Simulation summary

Task: estimate the r2SCAN+rVV10//rev-vdW-DF2 result for the loss of one H atom from adsorbed CCHCHCHCH(C)O to the Ru(10$\bar{1}$5) surface, leaving CCHCCHCH(C)O* and H* (remark: the same calculation in rev-vdW-DF2 missed its lab check).
Answer: reaction barrier measured from the adsorbed reactant 1.27 eV

Task: estimate the r2SCAN+rVV10//rev-vdW-DF2 result for the loss of one H atom from adsorbed CHCHCHCHCHO to the Mo(110) surface, leaving CHCCHCHCHO* and H* (remark: the same calculation in rev-vdW-DF2 missed its lab check).
Answer: reaction barrier measured from the adsorbed reactant 0.36 eV

Q: What does RPBE//rev-vdW-DF2 give for the loss of one H atom from adsorbed CH$_3$OH to the Rh(211) surface, leaving CH$_2$OH* and H*?
A: The reaction barrier measured from the adsorbed reactant is 0.68 eV and the TS energy vs. gas-phase reactant is 0.48 eV.

Task: estimate the r2SCAN+rVV10//rev-vdW-DF2 result for the loss of one Cl atom from adsorbed SiHCl to the Cu(111) surface, leaving SiH* and Cl* (remark: the same calculation in rev-vdW-DF2 missed its lab check).
Answer: reaction barrier measured from the adsorbed reactant 0.19 eV